Crystal	Space group	Theory	Calculated band gap [eV]
BeCd₃S₄	I4̄2m	evGW@r²SCAN	3.10